Calculated properties

PBE gives wurtzite MgSe (space group P63mc) a C33 of 68.71 GPa, a C44 of 14.59 GPa, a Poisson's ratio (Hill) of 0.344, a polycrystalline longitudinal elastic wave velocity v_l of 4.556 km/s, a S-wave velocity of the polycrystalline material of 2.224 km/s and a Debye temperature derived from elastic moduli of 248.1 K.
r2SCAN predicts that Nb₃HfN₄ (space group P6̄m2) has a C33 of 651.0 GPa, a C44 of 171.3 GPa, a Poisson's ratio (Hill) of 0.243, a polycrystalline longitudinal elastic wave velocity v_l of 7.683 km/s, a S-wave velocity of the polycrystalline material of 4.479 km/s and a Debye temperature derived from elastic moduli of 667.7 K.
PBEsol gives hexagonal tantalum diboride a C33 of 482.3 GPa, a C44 of 227.7 GPa, a highest zone-center phonon frequency of the computed cell of 820.1 cm⁻¹, a Poisson's ratio (Hill) of 0.227, a polycrystalline longitudinal elastic wave velocity v_l of 6.973 km/s and a S-wave velocity of the polycrystalline material of 4.143 km/s.
PBEsol gives Ru₂GeTi (space group P4/mmm) a C33 of 420.6 GPa, a C44 of 68.34 GPa, an orientationally averaged unscreened plasma frequency of 3.478 eV, an ω_p (basal plane) of 3.979 eV, a Drude plasma energy ħω_p along the c axis of 2.153 eV and a directionally averaged resistivity–mean free path product of 22.20 10⁻¹⁶ Ω m².
PBEsol gives AuAg2In (space group P3m1) a C33 of 157.2 GPa, a C44 of 28.97 GPa, an orientationally averaged unscreened plasma frequency of 6.970 eV, an ω_p (basal plane) of 6.788 eV, a Drude plasma energy ħω_p along the c axis of 7.321 eV and a directionally averaged resistivity–mean free path product of 12.74 10⁻¹⁶ Ω m².
PBEsol predicts that TaW₂C₃ (space group P6̄m2) has a C33 of 911.1 GPa, a C44 of 232.2 GPa, an orientationally averaged unscreened plasma frequency of 4.063 eV, an ω_p (basal plane) of 4.738 eV, a Drude plasma energy ħω_p along the c axis of 2.155 eV and a directionally averaged resistivity–mean free path product of 13.82 10⁻¹⁶ Ω m².
PBEsol predicts that PtK₂C₂ (space group P3̄m1) has a C33 of 363.1 GPa, a C44 of 6.10 GPa and a Poisson's ratio (Hill) of 0.301.
PBEsol predicts that TiZrHfN₃ (space group I4mm) has a C33 of 548.1 GPa, a C44 of 130.1 GPa, an orientationally averaged unscreened plasma frequency of 7.010 eV, an ω_p (basal plane) of 8.006 eV, a Drude plasma energy ħω_p along the c axis of 4.386 eV and a directionally averaged resistivity–mean free path product of 7.979 10⁻¹⁶ Ω m².
PBEsol predicts that wurtzite aluminum nitride (space group P6₃mc) (-1% biaxial strain in the (0001) plane) has a C33 of 384.7 GPa, a C44 of 107.9 GPa, an elastic strain energy of 3.094 meV atom⁻¹, an average in-plane normal stress (+ tensile, − compressive) of -4.739 GPa, a Poisson's ratio (Hill) of 0.260 and a polycrystalline longitudinal elastic wave velocity v_l of 10.65 km/s. In experiments on unstrained AlN (P63mc), the C44 is 118 GPa and the longitudinal speed of sound is 10.79 km/s (ceramic, average over several tests, plate impact tests). In experiments on unstrained AlN (hexagonal, P63mc), the C33 is 395 GPa (single crystal, 298 K). In experiments on unstrained AlN (wurtzite, P63mc), the Poisson's ratio is 0.239.
r2SCAN predicts that Nb₂W₃ (space group R3̄m) has a C33 of 344.6 GPa, a C44 of 116.8 GPa, an orientationally averaged unscreened plasma frequency of 6.376 eV, an ω_p (basal plane) of 6.573 eV, a Drude plasma energy ħω_p along the c axis of 5.961 eV and a directionally averaged resistivity–mean free path product of 10.01 10⁻¹⁶ Ω m².
PBEsol gives Nb2VCN2 (space group P-6m2) a C33 of 833.2 GPa, a C44 of 171.3 GPa, an orientationally averaged unscreened plasma frequency of 3.727 eV, an ω_p (basal plane) of 4.404 eV, a Drude plasma energy ħω_p along the c axis of 1.692 eV and a directionally averaged resistivity–mean free path product of 14.65 10⁻¹⁶ Ω m².
BLYP gives delafossite copper scandium oxide (space group R3̄m) a C33 of 330.3 GPa, a C44 of 20.73 GPa, a Poisson's ratio (Hill) of 0.338, a polycrystalline longitudinal elastic wave velocity v_l of 6.550 km/s, a S-wave velocity of the polycrystalline material of 3.244 km/s and a Debye temperature derived from elastic moduli of 454.8 K.
r2SCAN gives RuZr₂C (space group P6₃/mmc) a C33 of 336.4 GPa, a C44 of 59.71 GPa, a Poisson's ratio (Hill) of 0.308, a polycrystalline longitudinal elastic wave velocity v_l of 6.082 km/s, a S-wave velocity of the polycrystalline material of 3.204 km/s and a Debye temperature derived from elastic moduli of 426.8 K.
PBEsol gives ThCr2Si2-type Zn₂BaP₂ a C33 of 95.48 GPa, a C44 of 26.31 GPa, a Poisson's ratio (Hill) of 0.267, a polycrystalline longitudinal elastic wave velocity v_l of 4.490 km/s, a S-wave velocity of the polycrystalline material of 2.533 km/s and a Debye temperature derived from elastic moduli of 307.0 K.
PBEsol gives PtNa₂H₄ (space group I4/mmm) (-1% biaxial strain in the (001) plane) a C33 of 50.48 GPa, a C44 of 10.83 GPa, an elastic strain energy of 0.598 meV atom⁻¹, an average in-plane normal stress (+ tensile, − compressive) of -0.572 GPa, a Poisson's ratio (Hill) of 0.282 and a polycrystalline longitudinal elastic wave velocity v_l of 3.122 km/s.
PBEsol gives ordered Ga₀.₅Al₀.₅P (space group P4̄m2) a C33 of 131.7 GPa, a C44 of 62.85 GPa, a Poisson's ratio (Hill) of 0.261, a hardness (Vickers, empirical estimate) of 7.423 GPa, a polycrystalline longitudinal elastic wave velocity v_l of 6.834 km/s and a S-wave velocity of the polycrystalline material of 3.888 km/s.
PBEsol gives InGaN2 (space group P3m1) (-3% biaxial strain in the (0001) plane) a C33 of 369.6 GPa, a C44 of 53.96 GPa, an elastic strain energy of 25.28 meV atom⁻¹, an average in-plane normal stress (+ tensile, − compressive) of -10.04 GPa, a Poisson's ratio (Hill) of 0.327 and a polycrystalline longitudinal elastic wave velocity v_l of 6.364 km/s.
PBEsol predicts that Mg₃STe₂ (space group I4̄m2) has a C33 of 44.89 GPa, a C44 of 17.61 GPa, a Poisson's ratio (Hill) of 0.362, a polycrystalline longitudinal elastic wave velocity v_l of 4.156 km/s, a S-wave velocity of the polycrystalline material of 1.931 km/s and a Debye temperature derived from elastic moduli of 210.1 K.
PBEsol predicts that SiRuGe (space group P4/nmm) has a C33 of 359.3 GPa, a C44 of 60.20 GPa, an orientationally averaged unscreened plasma frequency of 3.426 eV, an ω_p (basal plane) of 3.086 eV, a Drude plasma energy ħω_p along the c axis of 4.022 eV and a directionally averaged resistivity–mean free path product of 24.10 10⁻¹⁶ Ω m².
r2SCAN predicts that WMoGe2Si2 (space group P4/mmm) has a C33 of 466.9 GPa, a C44 of 190.4 GPa, an orientationally averaged unscreened plasma frequency of 2.435 eV, an ω_p (basal plane) of 2.284 eV, a Drude plasma energy ħω_p along the c axis of 2.712 eV and a directionally averaged resistivity–mean free path product of 55.09 10⁻¹⁶ Ω m².
PBEsol gives Bi₂Sr₂Ca (space group P3̄m1) a C33 of 43.40 GPa, a C44 of 18.83 GPa, a Poisson's ratio (Hill) of 0.313, a polycrystalline longitudinal elastic wave velocity v_l of 2.918 km/s, a S-wave velocity of the polycrystalline material of 1.523 km/s and a Debye temperature derived from elastic moduli of 151.6 K.
PBEsol predicts that HgAl2S4 (space group I-4) has a C33 of 59.69 GPa, a C44 of 32.58 GPa, a Poisson's ratio (Hill) of 0.268, a polycrystalline longitudinal elastic wave velocity v_l of 4.155 km/s, a S-wave velocity of the polycrystalline material of 2.341 km/s and a Debye temperature derived from elastic moduli of 276.2 K.
PBEsol predicts that GeSi7 (space group P3m1) has a C33 of 206.1 GPa, a C44 of 46.67 GPa, a Poisson's ratio (Hill) of 0.231, a hardness (Vickers, empirical estimate) of 8.977 GPa, a polycrystalline longitudinal elastic wave velocity v_l of 7.863 km/s and a S-wave velocity of the polycrystalline material of 4.651 km/s.
PBEsol predicts that ordered Mg₀.₅Zn₀.₅S₀.₅Se₀.₅ (space group R3m) has a C33 of 111.2 GPa, a C44 of 17.47 GPa, a Poisson's ratio (Hill) of 0.337, a polycrystalline longitudinal elastic wave velocity v_l of 4.894 km/s, a S-wave velocity of the polycrystalline material of 2.426 km/s and a Debye temperature derived from elastic moduli of 287.6 K.